Calculated properties

Q: What does r²SCAN+SOC give for chalcopyrite In0.5Ga0.5P?
A: The S (undoped, 900 K) is -472 μV K⁻¹.

Q: What does r²SCAN give for Sr2WN3 in P-1, #2 (temp. 600 K)?
A: The percentage ratio of third-order to harmonic forces under classical thermal sampling is 21, the percentage contribution of four-phonon processes to the scattering of heat-carrying phonons is 14 and the tunnelling contribution as a percentage of thermal conductivity is 19.

Q: What does r²SCAN and r²SCAN+rVV10 give for As2Se3 in P-3m1?
A: The ε(0) is 430.0.
As measured, As2Se3 (amorphous) has a static permittivity of 10.2.

Task: estimate the r²SCAN+rVV10 result for LiBaAs in P-6m2 (at 300 K).
Answer: a-axis lattice thermal conductivity 3.8 W/mK, phonon thermal conductivity along b 3.8 W/mK and κ_lat (c axis) 4.3 W/mK

Task: estimate the r²SCAN result for Zn2ZrF8 in C2/m, #12 (temp. 300 K).
Answer: median phonon MFP for thermal transport 8.8 nm, median vg (heat carriers) 2.3 km/s and median phonon scattering time for heat-carrying modes 3.0 ps

Q: What does r²SCAN give for Cu2HgGeSe2S2 in C2, #5 (temp. 300 K)?
A: The median phonon MFP for thermal transport is 56 nm, the median vg (heat carriers) is 1.9 km/s and the median phonon scattering time for heat-carrying modes is 31 ps.

Task: estimate the r²SCAN+SOC result for electrons in BaAg2GeS4 in I-42m.
Answer: thermopower S with 1e+18 carriers/cm³ at 600 K -402 μV K⁻¹, thermopower S with 1e+19 carriers/cm³ at 600 K -212 μV K⁻¹ and thermopower S with 1e+20 carriers/cm³ at 600 K -74 μV K⁻¹

Task: estimate the r²SCAN result for BaTa2O3(AsO4)2 in R-3m, #166.
Answer: volume per atom 15.5 A^3/atom

Task: estimate the r²SCAN result for Ag2MgInF7 in Imma.
Answer: frequency of the strongest IR mode 486 cm-1, infrared intensity IIR of the strongest IR-active phonon 294 km/mol, total IR intensity 2331 km/mol and highest polar longitudinal optical phonon frequency 588 cm-1

Task: estimate the r²SCAN result for half-Heusler HfPdSn.
Answer: elastic stiffness constant C11 205 GPa, elastic stiffness constant C12 101 GPa and elastic stiffness constant C44 74.9 GPa

Task: estimate the r²SCAN+rVV10 result for BaAgAsS4 in I-4, #82 (remark: has imaginary modes; without LO-TO splitting).
Answer: maximum zone-center phonon frequency (no LO-TO splitting) 404 cm-1

Task: estimate the r²SCAN+rVV10 result for β-zirconium nitride chloride (temp. 600 K).
Answer: median velocity of phonons carrying heat along the worst-conducting direction 1.7 km/s and median phonon lifetime (heat-carrying modes, minimum-κ direction) 32 ps

Task: estimate the HSE06+SOC result for holes in CaLaBiTe in R3m.
Answer: thermopower S with 1e+18 carriers/cm³ at room temperature 137 μV K⁻¹, thermopower S with 1e+19 carriers/cm³ at room temperature 176 μV K⁻¹ and thermopower S with 1e+20 carriers/cm³ at room temperature 71 μV K⁻¹

Q: What does r²SCAN give for Rb2HPO4·2H2O in P21/c, #14?
A: The ion-clamped dielectric constant is 2.27, the ε0 − ε∞ is 4.85, the real part of the refractive index is 1.51, the birefringence Δn is 0.014, the R (below Eg) is 0.041 and the αe is 12.3 Å³ per formula unit.

Task: estimate the HSE06+SOC result for hole carriers in alpha-copper gallium oxide.
Answer: thermopower S with 1e+18 carriers/cm³ at room temperature 783 μV K⁻¹, thermopower S with 1e+19 carriers/cm³ at room temperature 584 μV K⁻¹, thermopower S with 1e+20 carriers/cm³ at room temperature 386 μV K⁻¹ and thermopower S with 1e+21 carriers/cm³ at room temperature 190 μV K⁻¹

Task: estimate the r²SCAN result for TiNb5Ir2 in P-4m2.
Answer: EPC constant λ 0.36, Σλ_ν/λ for the three lowest phonon branches (ν = 1–3) 11 %, superconducting transition temperature 0.16 K, superconducting critical temperature Tc (anisotropic calculation) 0.17 K, McMillan Tc 0.18 K and superconducting transition temperature from the Allen–Dynes formula 0.18 K